{"formula": "Y2ScRh3", "case": "(010) film, about 14 Å thick ({110} on the underlying cubic axes)", "xc": "optB88-vdW", "remark": "doubtful", "N(E) within ~0.2 eV of EF [states/eV per atom]": 0.605}